ZnIn$_2$GeO$_6$ (R3) by SevenNet-l3i5+D3(BJ) (machine-learned potential) => single-crystal elastic constant C44 44.38 GPa, Voigt-Reuss-Hill Poisson ratio ν$_{VRH}$ 0.325, polycrystalline longitudinal sound velocity 5.644 km/s, transverse elastic wave velocity in the polycrystal 2.876 km/s, elastic-constant Debye temperature T$_D$ 425.4 K
HfZnPd6 (P4/mmm) by PET-OMat-S (machine-learned potential) => single-crystal elastic constant C44 80.90 GPa, Voigt-Reuss-Hill Poisson ratio ν$_{VRH}$ 0.344, polycrystalline longitudinal sound velocity 4.406 km/s, transverse elastic wave velocity in the polycrystal 2.150 km/s, elastic-constant Debye temperature T$_D$ 287.8 K